DFT results

Q: What does ωB97M-V//r2SCAN+rVV10 with a CCSD(T) cluster correction give for the reaction SiCl2(g) + Cl* → SiCl3* (insertion in a surface bond) at a surface Si atom on Cl-covered Si(001)-2×1 (2.36 nm² cell) (remark: not checked against measurements)?
A: The adsorption energy of the reactant before it reacts (negative values mean binding) is -0.29 eV and the reaction energy ΔE, separated reactants → product is -1.63 eV.

Q: What does HSE06-D3(BJ)//r2SCAN+rVV10 with a CCSD(T) cluster correction give for the etch step (*O)2SiF2 + H(g) → (*O)SiHF2 + *O• (H• breaking the Si-O back bond, from the Si side; once the site has reacted with 1 HF) on (101) surface of α-cristobalite SiO$_2$ with 4.9 F/nm² (1.63 nm² cell) (remark: not checked against measurements)?
A: The ΔE$_{ads}$ before reaction (negative if bound) is -0.03 eV.